Calculated properties

HSE06 predicts that the (001) surface of TaNb2W8 [C2/m] (6.9 Å film) has a calculated band gap E_g of 0.0 eV.

HSE06 predicts that the Fe-Ir compound Fe25Ir2 [No. 160] (far pair) (remark: doubtful) has a total spin moment m_s of the cell of 73.5 Bohr magnetons.

SevenNet-0 (machine-learned potential) gives a neutral Ru vacancy (14-fold site) in Ru3CuAl4 [Pmmm] (32-atom cell, from the pure elements) an E_f of 1.3 eV.

HSE06+D3(BJ) gives a neutral missing sulfur atom (site 2 of 3) in W2S3Te [No. 10] (24-atom cell) a calculated width of the largest electronic gap close to E_F of 0.735 eV and a calculated HOMO-LUMO gap of 0.735 eV.

r2SCAN+rVV10 predicts that the (110) surface of Pd4AgO8 [C2/m] (5.2 Å film) (remark: doubtful: it includes the strain energy of another functional's geometry) has a surface energy γ of 1.2 J/m^2.

rSCAN gives a silicon atom occupying a boron lattice site (site 2 of 4) in B3P2As [No. 25] (1 in 12) (remark: doubtful: it includes the strain energy of another functional's geometry) a substitutional energy of 2.3 eV.

r²SCAN predicts that InNiO3 (indium nickel oxide) [No. 62] (remark: doubtful: two programs disagree under PBEsol) has a density of electronic states g(E) within roughly 0.4 eV on either side of the Fermi level of 0.150 states/eV per atom.

r²SCAN gives the (1 1 0) facet of Pd-In-Al compound Pd2InAl [No. 123] (4.3 Å film) (remark: doubtful) a density of electronic states g(E) within roughly 0.2 eV on either side of the Fermi level of 0.523 states/eV per atom.

r²SCAN predicts that a zirconium atom occupying an indium lattice site in indium antimonide-I (1 in 16) (remark: doubtful) has a substitutional energy of 0.8 eV.

PBEsol predicts that the (1 0 0) facet of K2CdSnS4 (potassium cadmium tin sulfide) [No. 82] (14.5 Å film) has an IP of 5.8 eV.

optB88-vdW gives BaPtGe [P213] a density of electronic states g(E) within roughly 0.4 eV on either side of the Fermi level of 0.306 states/eV per atom.

PET-MAD-S 1.6+D3(BJ) (machine-learned potential) predicts that NaAg4Cl5 (sodium silver chloride) [No. 139] has a formation energy from the elements of -1.0 eV per atom.

PBEsol predicts that the (100) surface of CsLiCdTe2 [I-4m2] (9.2 Å film) has an IP of 4.9 eV.

AM05 gives a bismuth atom occupying a cadmium lattice site (next to 3 S and 1 Se) in MgCd3S3Se [No. 1] (1 in 12) (remark: doubtful: it includes the strain energy of another functional's geometry) a substitutional energy of 2.1 eV.

HSE12s gives a (010) film of Ba3In2Bi4 (about 7 Å thick (on the ordered crystal's own axes)) a calculated direct band gap of 0.451 eV.

HSE06 gives the (10-10) facet of Hf-Rh-Ni-Ga compound Hf3Rh2NiGa3 [No. 189] (18.4 Å film) a density of electronic states g(E) within roughly 0.2 eV on either side of the Fermi level of 0.387 states/eV per atom.